Formula & Space group & Functional & Remark & Result \\
\hline
monoclinic cobalt diantimonide & #14 & HSE06 + SOC & - & ratio of electrical conductivity to relaxation time at room temperature without doping 36 ×10¹⁸ per Ω m s; ratio of electrical conductivity to relaxation time at 600 K without doping 43 ×10¹⁸ per Ω m s; ratio of electrical conductivity to relaxation time at 900 K without doping 53 ×10¹⁸ per Ω m s \\
Ba3Si2P4 & C2/c & HSE06 + SOC & - & largest principal value of the undoped σ/τ tensor at 600 K 5.6e-05 ×10¹⁸ per Ω m s; largest principal value of the undoped σ/τ tensor at 900 K 0.0055 ×10¹⁸ per Ω m s; intrinsic conductivity per relaxation time σ/τ at 600 K along the second most conductive axis 5.5e-05 ×10¹⁸ per Ω m s; intrinsic conductivity per relaxation time σ/τ at 900 K along the second most conductive axis 0.0055 ×10¹⁸ per Ω m s; relaxation-time-normalized conductivity at 600 K (undoped, third-highest principal value) 1.4e-05 ×10¹⁸ per Ω m s; relaxation-time-normalized conductivity at 900 K (undoped, third-highest principal value) 0.0018 ×10¹⁸ per Ω m s \\
SrAgAs & P63/mmc & r2SCAN + SOC & The undoped crystal's own electrons and holes change the coefficient by 10 μV/K or more up to 10¹⁸ per cm³ at 300 K, up to 10¹⁹ at 600 K and up to 10¹⁹ at 900 K, and the second set's often at heavier doping and lower temperature too. Those values, of which some even have their sign reversed, hang on the gap, and on giving electrons and holes the same relaxation time. r2SCAN usually makes a gap too narrow. HSE06 gives these bands a gap of 0.32 eV & undoped electrical conductivity over relaxation time along the a axis at room temperature 0.26 ×10¹⁸ per Ω m s; undoped electrical conductivity over relaxation time along the a axis at 600 K 1.1 ×10¹⁸ per Ω m s; undoped electrical conductivity over relaxation time along the a axis at 900 K 2.3 ×10¹⁸ per Ω m s; ratio of c-axis electrical conductivity to relaxation time at room temperature without doping 0.021 ×10¹⁸ per Ω m s; ratio of c-axis electrical conductivity to relaxation time at 600 K without doping 0.12 ×10¹⁸ per Ω m s; ratio of c-axis electrical conductivity to relaxation time at 900 K without doping 0.31 ×10¹⁸ per Ω m s \\
CuGeON & #26 & r2SCAN + SOC & The undoped crystal's own electrons and holes change the coefficient by 10 μV/K or more up to 10¹⁸ per cm³ at 900 K, and the second set's often at heavier doping and lower temperature too. Those values hang on the gap, and on giving electrons and holes the same relaxation time. r2SCAN usually makes a gap too narrow. HSE06 gives these bands a gap of 2.30 eV & undoped electrical conductivity over relaxation time along the a axis at 600 K 7e-05 ×10¹⁸ per Ω m s; undoped electrical conductivity over relaxation time along the a axis at 900 K 0.0052 ×10¹⁸ per Ω m s; ratio of b-axis electrical conductivity to relaxation time at 600 K without doping 4.1e-05 ×10¹⁸ per Ω m s; ratio of b-axis electrical conductivity to relaxation time at 900 K without doping 0.0031 ×10¹⁸ per Ω m s; ratio of c-axis electrical conductivity to relaxation time at 600 K without doping 9.4e-05 ×10¹⁸ per Ω m s; ratio of c-axis electrical conductivity to relaxation time at 900 K without doping 0.0072 ×10¹⁸ per Ω m s \\
Li$_{7}$Sn$_{2}$ & #65 & HSE06 + SOC & - & ratio of electrical conductivity to relaxation time at room temperature without doping 130 ×10¹⁸ per Ω m s; ratio of electrical conductivity to relaxation time at 600 K without doping 130 ×10¹⁸ per Ω m s; ratio of electrical conductivity to relaxation time at 900 K without doping 140 ×10¹⁸ per Ω m s \\
klockmannite copper(II) selenide & - & r2SCAN + SOC & The undoped crystal's own electrons and holes change the coefficient by 10 μV/K or more up to 10²¹ per cm³ at 300 K, up to 10²¹ at 600 K and up to 10²¹ at 900 K, and the second set's often at heavier doping and lower temperature too. Those values hang on the overlap, and on giving electrons and holes the same relaxation time. r2SCAN can close a real gap & undoped electrical conductivity over relaxation time along the a axis at room temperature 300 ×10¹⁸ per Ω m s; undoped electrical conductivity over relaxation time along the a axis at 600 K 300 ×10¹⁸ per Ω m s; undoped electrical conductivity over relaxation time along the a axis at 900 K 300 ×10¹⁸ per Ω m s; ratio of c-axis electrical conductivity to relaxation time at room temperature without doping 40 ×10¹⁸ per Ω m s; ratio of c-axis electrical conductivity to relaxation time at 600 K without doping 40 ×10¹⁸ per Ω m s; ratio of c-axis electrical conductivity to relaxation time at 900 K without doping 41 ×10¹⁸ per Ω m s \\
BeGeSb$_{2}$ & #122 & HSE06 + SOC & - & undoped electrical conductivity over relaxation time along the a axis at room temperature 0.0013 ×10¹⁸ per Ω m s; undoped electrical conductivity over relaxation time along the a axis at 600 K 0.13 ×10¹⁸ per Ω m s; undoped electrical conductivity over relaxation time along the a axis at 900 K 0.76 ×10¹⁸ per Ω m s; ratio of c-axis electrical conductivity to relaxation time at room temperature without doping 0.00091 ×10¹⁸ per Ω m s; ratio of c-axis electrical conductivity to relaxation time at 600 K without doping 0.090 ×10¹⁸ per Ω m s; ratio of c-axis electrical conductivity to relaxation time at 900 K without doping 0.55 ×10¹⁸ per Ω m s \\
NaSb & #14 & r2SCAN + SOC & The undoped crystal's own electrons and holes change the coefficient by 10 μV/K or more up to 10¹⁸ per cm³ at 600 K and up to 10¹⁹ at 900 K, and the second set's often at heavier doping and lower temperature too. Those values, of which some even have their sign reversed, hang on the gap, and on giving electrons and holes the same relaxation time. r2SCAN usually makes a gap too narrow. HSE06 gives these bands a gap of 0.89 eV & largest principal value of the undoped σ/τ tensor at 600 K 0.0091 ×10¹⁸ per Ω m s; largest principal value of the undoped σ/τ tensor at 900 K 0.16 ×10¹⁸ per Ω m s; intrinsic conductivity per relaxation time σ/τ at 600 K along the second most conductive axis 0.0089 ×10¹⁸ per Ω m s; intrinsic conductivity per relaxation time σ/τ at 900 K along the second most conductive axis 0.15 ×10¹⁸ per Ω m s; relaxation-time-normalized conductivity at 600 K (undoped, third-highest principal value) 0.0080 ×10¹⁸ per Ω m s; relaxation-time-normalized conductivity at 900 K (undoped, third-highest principal value) 0.13 ×10¹⁸ per Ω m s \\